Crystal & Symmetry & System & Theory & Remark & m$_e$* [mₑ] \\
\hline
Ga$_2$S$_2$Te & I4$_1$md & - & GGA-PBEsol & - & 0.38 \\
AlBNAs & P$\bar{6}$m2 & - & vdW-DF-cx & - & 0.17 \\
YSc$_2$GaN$_4$ & I4/mmm & - & r²SCAN & - & 0.34 \\
PbSrTi$_2$O$_6$ & P4/mmm & P = 20 GPa & revTPSS & doubtful & 0.57 \\